- WHfSe2Te2 [P-6m2, no. 187]: rVV10 electronic density of states near the Fermi level (within about 0.2 eV) 0.386 states/eV per atom, arithmetic mean of the Voigt and Reuss shear moduli 9.95 GPa, VRH Young's modulus 27.30 GPa, c11 60.60 GPa, c12 49.49 GPa, c13 13.96 GPa
- Zr2Pt2GaSb [I-42d]: DFT (r2SCAN) (remark: doubtful) ε(0) 20.2
- InGaAlAs3 [Cm]: DFT-PBEsol ΔH_f -0.31 eV atom⁻¹
- AlGaN2 [P4/mmm, no. 123], uniaxially strained by +1.5% along [100]: hybrid DFT (HSE06) calculated energy gap 2.48 eV
- Hf2GaSi3 [R-3m]: MS2 calculated energy gap 0.00 eV
- Bi6La3SbAs2 [C2/m, no. 12], (010) biaxial strain, ε = +1%: DFT-PBEsol volume 28.3 Å³ per atom
- SrCa2In2As4 [C2/m]: HISS volume 29.1 Å³ per atom
- RhYTe [F-43m, no. 216]: DFT-PBEsol directional harmonic mean hole mass ⟨1/m_h*⟩⁻¹ 0.150 mₑ, arithmetic mean of the Voigt and Reuss shear moduli 50.89 GPa, VRH Young's modulus 132.4 GPa, c11 184.5 GPa, c12 74.39 GPa
- LaYSeS [Cm]: DFT (r2SCAN) unit cell dimension a 7.067 angstrom, b 4.081 angstrom, cell length c 7.240 angstrom, ρ_calc 5.699 g/cm^3, mean nearest-neighbour (NN) spacing 2.831 angstrom, average distance from Y to its 6 nearest neighbors 2.835 angstrom
- In3GaTe2Se2 [R3m], +0.75% shear strain between [1-100] and [11-20]: PET-MAD-S 1.6+D3(BJ) (machine-learned potential) lowest zone-center optical phonon frequency (negative if imaginary) 18.84 cm⁻¹
- ZnCd3Te4 [Pmm2, no. 25]: Stillinger-Weber (force field) volume 32.5 Å³ per atom
- Al4PAs3 [R3m], -1% biaxial strain in the (0001) plane: MS-PBEl volume 22.4 Å³ per atom